r2SCAN+SOC gives a Na-on-Mo substitution (NaMo) (site 1 of 2) in MoN (molybdenum mononitride) (space group P6_3/mmc, #194) (6.25% Na substitution) a N(E) within ~0.4 eV of EF of 0.357 states/eV per atom. r2SCAN predicts that the (010) surface of ZnSiO3 (space group Pnc2) (3.6 Å film) has an electron affinity χ of 3.52 eV. r2SCAN+SOC predicts that a (110)-oriented surface of TaPt2 (space group I4/mmm, #139) (thickness t = 4.8 Å) has a N(E) within ~0.2 eV of EF of 0.661 states/eV per atom. HSE06 gives Co substituting for Ni in LaSc2Ni (space group P4/mmm) (1 in 8) a N(E) within ~0.4 eV of EF of 0.837 states/eV per atom. r2SCAN gives Ru4SiGe (space group Pmn2_1, #31) a N(E) within ~0.4 eV of EF of 0.784 states/eV per atom and a Ru2Si–Ru2Ge mixing energy (Pnma endmembers as reference) of 7.317 meV atom⁻¹. r2SCAN+SOC predicts that a (010)-oriented surface of La6PS5 (space group C2/m, #12) (thickness t = 6.2 Å) has an E_vac − EF of 2.08 eV. mBEEF predicts that KN3 (potassium azide) (space group R-3m, #166) has a calculated electronic band gap of 4.28 eV. PET-OMat-S (machine-learned potential) gives ZrMnPt2 (space group I4/mmm, #139) (remark: without LO-TO splitting) a highest optical phonon frequency at Γ of 219 1/cm.